{"compound": "hydroxylated α-Al2O3(0001), with 15.3 bridging OH per nm²", "system": "reaction O-SiHCl2* + H2O → O-SiHCl(OH)* + HCl (co-reactant's ligand exchange; following O-H* + SiHCl3 → O-SiHCl2* + HCl; the grafted Si is bonded to one O of the surface), 1.37 nm² cell", "method": "transition-state theory on HSE06-D3(BJ)//r²SCAN+rVV10", "remark": "r2SCAN+rVV10 missed its lab check on barriers", "log10 of the rate of crossing the barrier in s⁻¹ (from the gas at 1 Torr, per free site, 100 °C)": 3.2, "log10 of the rate of crossing the barrier in s⁻¹ (from the gas at 1 Torr, per free site, 200 °C)": 2.9, "log10 of the rate of crossing the barrier in s⁻¹ (from the gas at 1 Torr, per free site, 300 °C)": 2.7, "log10 of the rate of crossing the barrier in s⁻¹ (from the gas at 1 Torr, per free site, 400 °C)": 2.6, "log10 of the rate constant of crossing the barrier in s⁻¹ (from the adsorbed state, 100 °C)": 5.7, "log10 of the rate constant of crossing the barrier in s⁻¹ (from the adsorbed state, 200 °C)": 7.0}
{"compound": "amorphous SiO2 with 4.1 F per nm²", "system": "ligand transfer F* + B(CH3)3 → CH3* + BF(CH3)2, which hands CH3 to a top Si atom (originally bonded to 3 O and 1 F), 1.45 nm² cell", "method": "transition-state theory on RPBE//r²SCAN+rVV10", "remark": "r2SCAN+rVV10 missed its lab check on barriers; one patch of a glass that a learned potential made; the surface is metastable, as it has a lower form", "log10 of the rate of crossing the barrier in s⁻¹ (from the gas at 1 Torr, per free site, 150 °C)": -27.6, "log10 of the rate of crossing the barrier in s⁻¹ (from the gas at 1 Torr, per free site, 250 °C)": -22.4, "log10 of the rate of crossing the barrier in s⁻¹ (from the gas at 1 Torr, per free site, 350 °C)": -18.8}